Computed values

crystal; system; method; remark; result
a free-standing (010) film of 6 cation layers cut from polar orthorhombic (Pca21) HfO2; polar axis c, with 2 HF taken up on each face per 26 Å² cell; r2SCAN on r2SCAN+rVV10 geometries; "not checked against measurements; the bare film is only metastable"; ΔE_ads per HF vs. the bare slab (exothermic if negative) -2.502 eV
slab model of the tetragonal Hf0.5Zr0.5O2 (001) surface (P42/nmc, free-standing, 6 cation layers); indices defined for lattice constants 3.6, 3.6, 5.2 Å, hafnium and zirconium occupying alternate planes, double-sided adsorption with 1 NH3 per side in a 26 Å² cell; LDA on r2SCAN+rVV10 geometries; "not checked against measurements; the film left that phase as it relaxed, and what it became depends on the search; the bare film is only metastable"; ΔE_ads per NH3 vs. the bare slab (exothermic if negative) -1.911 eV
substrate-free ZrO2 film with a thickness of 8 cation layers, cut parallel to the (011) plane of the polar Pca21 crystal; polarization axis c, -1.5% applied biaxial strain, 1 OH⁻ bound to the positively poled surface and as many H⁺ to the negatively poled one per 37 Å² cell; PBEsol on r2SCAN+rVV10 geometries; "not checked against measurements; the bare film is only metastable"; reaction energy ΔE per +/− charge pair deposited on the surfaces of the adsorbate-free slab, with H2O as reactant (negative if downhill) -3.269 eV